| Formula | Theory | Remark | Result | expt. |
|---|---|---|---|---|
| NiAl(110)/TaN-terminated TaN(11−21) (ε-TaN type) interface | r2SCAN+rVV10 | - | work of interfacial separation per unit area 2.91 J m⁻²; work of adhesion (limited to the metal's work of cohesion) 2.91 J m⁻²; equilibrium contact angle 63 degrees; film–substrate separation 2.08 angstrom | - |
| C2/m As2Te3(201) covered by Pbcn Mo2C(111) | r2SCAN+rVV10 | this method failed a lab check: work of separation | interface separation energy 2.95 J m⁻² | - |
| Pnma SrV2O6(100) covered by P42/nmc HfO2(101) | r2SCAN+rVV10 | - | interface separation energy 0.41 J m⁻²; shortest interfacial contact distance 2.22 angstrom; interface dipole 0.71 eV | - |
| P42/mnm GeO2(100) on I213 Hg3S2Cl2(100) | r2SCAN+rVV10 | - | interface separation energy 0.44 J m⁻²; shortest interfacial contact distance 2.43 angstrom; interface dipole 0.71 eV | - |
| Ni(001)/MoN-terminated δ-MoN-structured MoN(11−20) interface | r2SCAN+rVV10 | - | work of interfacial separation per unit area 3.82 J m⁻²; work of adhesion (limited to the metal's work of cohesion) 3.82 J m⁻²; equilibrium contact angle 72 degrees; film–substrate separation 1.75 angstrom | - |
| Fd-3m ZnGa2O4(100) covered by Fm-3m TbAs(100) | r2SCAN+rVV10 | this method failed a lab check: work of separation | interface separation energy 1.89 J m⁻² | - |
| Pnma NdRhO3(011) covered by P-62m Pd2Si(11-21) | r2SCAN+rVV10 | this method failed a lab check: work of separation | interface separation energy 2.47 J m⁻² | - |
| Cmc21 Bi2GeO5(100) covered by Pm-3m VRh3(100) | r2SCAN+rVV10 | this method failed a lab check: work of separation | interface separation energy 3.37 J m⁻² | - |
| Rh(111)/rock salt-structured BaO(110) interface | r2SCAN+rVV10 | this method failed a lab check: a work of adhesion's change between two substrates | work of interfacial separation per unit area 1.34 J m⁻²; work of adhesion (limited to the metal's work of cohesion) 1.34 J m⁻²; equilibrium contact angle 120 degrees | - |
| Cmc21 Ge2ON2(010) covered by P63mc BeO(10-10) | r2SCAN+rVV10 | - | interface separation energy 1.35 J m⁻²; shortest interfacial contact distance 1.74 angstrom; interface dipole -0.93 eV | - |
| Cmcm Nb2B3(010) covered by Imma BaAg2(011) | r2SCAN+rVV10 | - | interface separation energy 1.85 J m⁻²; shortest interfacial contact distance 2.56 angstrom; contact potential difference -1.84 eV | - |
| In(101) on B-ended AlB2(10−14) (aluminium diboride structure) | r2SCAN+rVV10 | - | work of interfacial separation per unit area 1.54 J m⁻²; work of adhesion (limited to the metal's work of cohesion) 1.03 J m⁻²; equilibrium contact angle 0 degrees; film–substrate separation 1.91 angstrom | - |
| RuAl(110)/δ-MoN-structured MoN(0001) interface | r2SCAN+rVV10 | this method failed its lab check | work of interfacial separation per unit area 3.42 J m⁻²; work of adhesion (limited to the metal's work of cohesion) 3.42 J m⁻²; equilibrium contact angle 75 degrees | - |
| Co(0001)/Pb-terminated tetragonal perovskite-structured PbTiO3(100) interface | r2SCAN+rVV10 | this method failed a lab check: a work of adhesion's change between two substrates | work of interfacial separation per unit area 1.04 J m⁻²; work of adhesion (limited to the metal's work of cohesion) 1.04 J m⁻²; equilibrium contact angle 126 degrees | - |
| Pm-3m YAg(110) on F-43m ZnSe(110) | r2SCAN+rVV10 | this method failed a lab check: work of separation | interface separation energy 1.65 J m⁻² | - |
| I41/amd ScVO4(100) covered by P-4m2 CdZnTe2(100) [zincblende (110)] | r2SCAN+rVV10 | - | interface separation energy 0.53 J m⁻²; shortest interfacial contact distance 2.36 angstrom; interface dipole 0.08 eV | - |
| Fddd RuAl2(101) covered by Pbcm TlF(100) | r2SCAN+rVV10 | - | interface separation energy 0.52 J m⁻²; shortest interfacial contact distance 2.76 angstrom; interface dipole -1.19 eV | - |
| Pd(111) on C(110) (diamond structure) | r2SCAN+rVV10 | this method failed its lab check | work of interfacial separation per unit area 4.26 J m⁻²; work of adhesion (limited to the metal's work of cohesion) 3.78 J m⁻²; equilibrium contact angle 0 degrees | Pd on C (graphite): work of adhesion 2.5 J/m² (1833 K, liquid metal, contact angle) |
| Pnnm Bi2O2S(110) on Fm-3m Cs2ZrCl6(111) | r2SCAN+rVV10 | - | interface separation energy 0.37 J m⁻²; shortest interfacial contact distance 3.07 angstrom; interface dipole -0.18 eV | - |
| Pm-3m TbMg(100) on Pnma MoO3(100) | r2SCAN+rVV10 | this method failed a lab check: work of separation | interface separation energy 5.85 J m⁻² | - |
| NiAl(110) on Ta2O5(110) (B-type pentoxide structure) | r2SCAN+rVV10 | this method failed its lab check | work of interfacial separation per unit area 0.98 J m⁻²; work of adhesion (limited to the metal's work of cohesion) 0.98 J m⁻²; equilibrium contact angle 121 degrees | - |
| Pnma BaSi2O5(100) covered by R-3m MoB2(10-14) | r2SCAN+rVV10 | this method failed a lab check: work of separation | interface separation energy 0.66 J m⁻² | - |
| F-43m AlAs(100) covered by P42/mnm TiO2(100) | r2SCAN+rVV10 | - | interface separation energy 0.97 J m⁻²; shortest interfacial contact distance 1.77 angstrom; interface dipole -0.03 eV | - |
| I4/mcm Fe2B(101) covered by P4/nmm PaAs2(001) | r2SCAN+rVV10 | - | interface separation energy 2.58 J m⁻²; shortest interfacial contact distance 2.12 angstrom; contact potential difference 0.48 eV | - |
| Pnma Cd2GeAs4(001) covered by P21/c TaON(100) | r2SCAN+rVV10 | - | interface separation energy 0.65 J m⁻²; shortest interfacial contact distance 2.32 angstrom; interface dipole 0.57 eV | - |
| R-3m RbTmS2(10-14) covered by Cmm2 V2MoO8(010) | r2SCAN+rVV10 | - | interface separation energy 0.95 J m⁻²; shortest interfacial contact distance 2.26 angstrom; interface dipole 1.28 eV | - |
| P-31m CdAs2O6(10-10) covered by P63/mmc InSe(0001) | r2SCAN+rVV10 | - | interface separation energy 0.25 J m⁻²; shortest interfacial contact distance 3.11 angstrom; interface dipole -0.81 eV | - |
| Rh(111)/ZrO2(101) (tetragonal zirconia type) interface | r2SCAN+rVV10 | this method failed a lab check: a work of adhesion's change between two substrates | work of interfacial separation per unit area 1.56 J m⁻²; work of adhesion (limited to the metal's work of cohesion) 1.56 J m⁻²; equilibrium contact angle 115 degrees | - |
| Ga(010)/Mo-terminated rhombohedral MoB2-structured MoB2(0001) interface | r2SCAN+rVV10 | - | work of interfacial separation per unit area 3.54 J m⁻²; work of adhesion (limited to the metal's work of cohesion) 2.64 J m⁻²; equilibrium contact angle 0 degrees; film–substrate separation 2.08 angstrom | - |
| F-43m BeS(110) covered by Fm-3m Rh(110) | r2SCAN+rVV10 | this method failed a lab check: work of separation | interface separation energy 1.79 J m⁻² | - |
| Cu3Au(111)/Ti-terminated 312 MAX-structured Ti3SiC2(0001) interface | r2SCAN+rVV10 | - | work of interfacial separation per unit area 3.97 J m⁻²; work of adhesion (limited to the metal's work of cohesion) 3.26 J m⁻²; equilibrium contact angle 0 degrees; film–substrate separation 2.14 angstrom | - |
| P-31c Ti6O(10-10) covered by P63/m Ti3Se4(10-10) | r2SCAN+rVV10 | - | interface separation energy 2.60 J m⁻²; shortest interfacial contact distance 2.13 angstrom; contact potential difference 0.79 eV | - |